Simulation summary

When a (11-1) slab of rubidium indium telluride RbInTe2 (space group C2/c, No. 15) is calculated with r2SCAN+rVV10 (remark: may be polar), the surface energy per unit area is 0.3 J m⁻².
We ran DFT (r2SCAN) on a (101) slab of Zn8Cu16PbSi7Te32 (space group P-42m, No. 111) and found that its surface energy per unit area is 0.4 J m⁻².
We ran DFT (r2SCAN) on a (120) slab of magnesium orthophosphate (Mg3(PO4)2) (space group P21/c, No. 14) and found that its surface energy per unit area is 0.8 J m⁻².
When a (211) slab of cadmium pyroantimonate (Cd2Sb2O7) (space group Fd-3m, No. 227) is calculated with DFT (r2SCAN) (remark: may be polar), the surface energy per unit area is 1.8 J m⁻².
We ran DFT (r2SCAN) on the (02-21) surface of PbGe51 (space group R3) (remark: may be polar) and found that its surface energy per unit area is 1.1 J m⁻².
We ran DFT (r2SCAN) on a (110) slab of niobium gallium germanide NbGaGe (space group Fdd2, No. 43) and found that its surface energy per unit area is 1.7 J m⁻².
We ran DFT (r2SCAN) on the (01-11) surface of Au2GaAlO4 (space group P-3m1) (remark: may be polar) and found that its surface energy per unit area is 1.2 J m⁻².
We ran DFT (r2SCAN) on a (0001) slab of lead magnesium titanium oxide PbMg3Ti4O12 (space group R-3, No. 148) and found that its surface energy per unit area is 0.0 J m⁻².
We ran DFT (r2SCAN) on a (21-31) slab of phenakite-type Be2GeO4 and found that its surface energy per unit area is 1.3 J m⁻².
We ran DFT (r2SCAN) on a (100) slab of niobium dioxychloride (NbO2Cl) (space group P4/n, No. 85) and found that its surface energy per unit area is 0.2 J m⁻².
When a (0001) slab of intermetallic Au2Al3Pb (space group P-3m1, No. 164) is calculated with DFT (r2SCAN), the surface energy per unit area is 0.3 J m⁻².
We ran DFT (r2SCAN) on a (211) slab of intermetallic Li4SrMg4 (space group I4/mmm, No. 139) and found that its surface energy per unit area is 0.5 J m⁻².
We ran DFT (r2SCAN) on the (011) surface of TlAlO2 (space group Pna21) and found that its surface energy per unit area is 0.8 J m⁻².
When a (0001) slab of potassium thorium telluride KTh2Te3 (space group P-3m1, No. 164) is calculated with DFT (r2SCAN), the surface energy per unit area is 0.4 J m⁻².
We ran r2SCAN+rVV10 on a (01-18) slab of indium telluride In3Te2 (space group R-3m, No. 166) and found that its surface energy per unit area is 0.4 J m⁻².
We ran DFT (r2SCAN) on a (100) slab of Al2ZnBeAs2Te2 (space group P-421m, No. 113) and found that its surface energy per unit area is 0.7 J m⁻².
When a (31-2) slab of Co2SiP (space group C2/m, No. 12) (spin-paired calculation) is calculated with DFT (r2SCAN) (remark: perhaps lowered by a distortion), the surface energy per unit area is 1.7 J m⁻².
We ran DFT (r2SCAN) on a (11-1) slab of InNaSi2O6 (space group C2/c, No. 15) and found that its surface energy per unit area is 0.9 J m⁻².
We ran DFT (r2SCAN) on a (10-10) slab of Sc2CO (space group P-6m2, No. 187) and found that its surface energy per unit area is 1.4 J m⁻².
When a (011) slab of pseudobrookite TiGa2O5 is calculated with DFT (r2SCAN), the surface energy per unit area is 0.8 J m⁻².
We ran DFT (r2SCAN) on a (110) slab of BC2N (space group Cm, No. 8) and found that its surface energy per unit area is 2.6 J m⁻².
When the (010) surface of BaLaAu3 (space group Cmcm) is calculated with DFT (r2SCAN), the surface energy per unit area is 0.7 J m⁻².
When a (0001) slab of ScH2Cl (space group P-3m1, No. 164) is calculated with DFT (r2SCAN), the surface energy per unit area is 0.0 J m⁻².
When a (0001) slab of aluminium monotelluride (AlTe) (space group P-3m1, No. 164) is calculated with r2SCAN+rVV10, the surface energy per unit area is 0.1 J m⁻².